Simulation summary

| Compound | Space group | Functional | Remark | Result |
|---|---|---|---|---|
| Cr$_{5}$O$_{12}$ | Pbcn, no. 60 | HSE | - | optical dielectric constant 4.71; index of refraction 2.17; optical birefringence 0.027; sub-bandgap reflectance 0.136; electronic polarizability volume 26.7 Å³ per formula unit |
| Ba$_{2}$(H$_{2}$PO$_{3}$)$_{2}$(C$_{2}$O$_{4}$) | C2/c, no. 15 | HSE | - | optical dielectric constant 2.64; index of refraction 1.63; optical birefringence 0.095; sub-bandgap reflectance 0.057; electronic polarizability volume 20.6 Å³ per formula unit |
| SrAu2GeSe2S2 | C2 | r²SCAN and r²SCAN+rVV10 | - | optical dielectric constant 6.76; ionic dielectric constant ε$_{ion}$ 8.49; index of refraction 2.60; optical birefringence 0.363; sub-bandgap reflectance 0.197; electronic polarizability volume 31.6 Å³ per formula unit |
| Ba$_{3}$CaSe$_{4}$ | Cmmm, no. 65 | HSE | - | optical dielectric constant 4.80; index of refraction 2.19; optical birefringence 0.005; sub-bandgap reflectance 0.139; electronic polarizability volume 35.8 Å³ per formula unit |
| Zn$_{2}$SnGeP$_{4}$ | I-4, no. 82 | HSE | - | optical dielectric constant 9.72; index of refraction 3.12; optical birefringence 0.024; sub-bandgap reflectance 0.265; electronic polarizability volume 30.2 Å³ per formula unit |
| BiGa2Al(BO3)4 | C2 | r²SCAN | - | optical dielectric constant 3.63; ionic dielectric constant ε$_{ion}$ 9.33; index of refraction 1.90; optical birefringence 0.098; sub-bandgap reflectance 0.097; electronic polarizability volume 21.3 Å³ per formula unit |
| AgTaP$_{2}$O$_{6}$(P$_{2}$O$_{7}$) | P2$_{1}$2$_{1}$2$_{1}$, no. 19 | r²SCAN | - | optical dielectric constant 3.02; ionic dielectric constant ε$_{ion}$ 5.37; index of refraction 1.74; optical birefringence 0.018; sub-bandgap reflectance 0.073; electronic polarizability volume 24.7 Å³ per formula unit |
| Ba$_{2}$SrBN$_{3}$ | P4/mmm, no. 123 | r²SCAN | has imaginary modes | optical dielectric constant 5.37; index of refraction 2.32; optical birefringence 0.545; sub-bandgap reflectance 0.158; electronic polarizability volume 19.7 Å³ per formula unit; frequency of the highest polar LO mode 1711 cm-1 |